Calculated properties

Crystal & Symmetry & Case & Theory & Remark & Gallium-69 hyperfine parameter along the principal axis of weakest coupling [MHz] & ⁶⁹Ga A-tensor eigenvalue of intermediate magnitude [MHz] & Largest-magnitude principal value of the ⁶⁹Ga hyperfine tensor [MHz] \\
\hline
wurtzite GaN & P63mc & As on N's site next to a vacancy of Ga, charge -2, spin 1/2, about Cs symmetry, nucleus: Ga with 4 N at 1.87 to 1.98 Å, 3.09 Å from the atom with the most spin, mean of 3 alike & DFT-HSE06 & the isotropic part lacks core polarization & -17.8 & -18.8 & -19.2 \\
monoclinic InGaZnO$_{4}$ & P2/m & complex of a fluorine interstitial and a tin substitutional on gallium, Ga and Zn ordered in rows, charge +1, spin 1/2, about Cs symmetry, nucleus: Ga with 4 O at 1.81 to 1.86 Å, 1.81 Å from the atom with the most spin & DFT-HSE06 & the isotropic part lacks core polarization & -73.4 & -76.7 & -77.9 \\
monoclinic Ga$_{2}$O$_{3}$ & - & iron substitutional on gallium, charge +1, spin 2, on the Ga site with 6 O at a mean 2.00 Å, about C1 symmetry, nucleus: Ga with 6 O at 1.92 to 2.15 Å, 3.11 Å from the atom with the most spin & DFT-HSE06 & the ground state is unsure; the isotropic part lacks core polarization & 4.94 & 5.10 & 7.49 \\